Calculated properties

- low-cristobalite SiO₂(101) (single-silanol coverage: 4.9 nm⁻²), band of the Hf-Cl stretch of Cl bonded to Hf (2 modes per cell) at the reacting site after the step O-HfCl3* + tBuOH → O-HfCl2(OtBu)* + HCl (earlier: HfCl4 binds at O-H and loses Cl as HCl), 1.6 nm² supercell: r2SCAN+rVV10 (remark: such values missed their lab check in r2SCAN+rVV10; the product may have lower forms; less sure, as it couples to atoms that were held) intensity-weighted centroid of the harmonic frequencies 361 cm-1, harmonic vibrational frequency upon H-to-D isotopic substitution 343 cm-1